| formula | space group | system | theory | remark | result |
|---|---|---|---|---|---|
| Ta2FePtSn2 | I-42d | B at the Sn position | r2SCAN with HSE06 band edges | further charges may be stable | unpaired-electron count n_unp at a net charge of 0 1; unpaired-electron count n_unp at a net charge of -1 0.00 |
| Ca4MgRh(001) surface | C2/c | terminated by Ca over Ca and MgRh | r²SCAN | - | surface energy 0.7 J/m^2 |
| AgVO3·H2O | Pnma | C on O's site, site 4c at 0.12 0.25 0.95 | r2SCAN+rVV10 with HSE06 band edges | - | (-/2-) CTL above the VBM 2.46 eV; (-/2-) CTL below the CBM 0.87 eV |
| hexagonal GaN | - | B at the Ga position adjacent to Ca at the Ga position | r²SCAN | - | (0/-) CTL above the VBM 0.54 eV |
| SiP2O7 | P63/m | neutral P vacancy defect, P-rich growth conditions | r²SCAN | - | energy of formation 12.3 eV |
| beta-AgVO3 | Cm | interstitial Ag, in equilibrium with the phases into which the crystal would decompose | r2SCAN with HSE06 band edges | further charges may be stable | energy of formation for net charge +1 with the electron chemical potential at the VBM -1.26 eV |
| C | Fd-3m | N on C's site next to S on C's site | HSE06 | N_C–S_C(-1) has rearranged away from the named sites | metastable (0/-) CTL above the VBM 4.05 eV; metastable (0/-) CTL below the CBM 1.26 eV |
| zinc-blende CdTe | - | In hopping between interstitial positions, singly positive | RPA+ on HSE06's orbitals | this method missed its lab check | ΔEm for three-dimensional migration 0.78 eV |